DFT results

Crystal	Space group	Case	Theory	Remark	Result
Sn4GeSi7	Cm	-2% uniaxial strain along [010]	DFT-LDA	-	mean atomic volume 23.6 A^3/atom
Sn$_2$GeSeTe$_2$	P$\bar{3}$m1	-0.5% (10$\bar{1}$0) biaxial strain	PET-MAD-S 1.6 (machine-learned potential)	-	strain energy E$_s$ 0.258 meV atom⁻¹; ⟨σ$_∥$⟩ (tension positive) -0.324 GPa
wurtzite GaN	P63mc	+3.6% biaxial strain in the (11-20) plane, other dimensions held	DFT (r2SCAN)	-	strain energy E$_s$ 39.42 meV atom⁻¹; ⟨σ$_∥$⟩ (tension positive) 14.64 GPa
lanthanum scandate	I4/mcm	-	DFT (PBEsol)	doubtful: it includes the strain energy of another functional's geometry	formation energy per atom -3.69 eV per atom
FeCo$_2$MnNi$_4$	P$\bar{4}$m2	-	LDA (VWN)	-	D(E) averaged from about 0.2 eV below to about 0.2 eV above E$_F$ 1.119 states/eV per atom; spin polarization near the Fermi level -0.92 %; highest spin moment of any atom 2.649 μB
RuAuAg2	Pmm2	-	optB88-vdW	-	calculated E$_{gap}$ 0.00 eV
tetragonal barium carbide	I4/mmm	-	GW (G0W0@PBE)	-	calculated E$_{gap}$ 3.42 eV
Ti$_4$NbN$_5$	I4/mmm	-	MACE-MPA-0 (machine-learned potential)	-	c$_{44}$ 106.6 GPa; Poisson's ratio (Voigt–Reuss–Hill average) 0.260; longitudinal sound velocity v$_l$ (polycrystalline) 8.691 km/s; transverse elastic wave velocity in the polycrystal 4.948 km/s; elastic-constant Debye temperature T$_D$ 764.0 K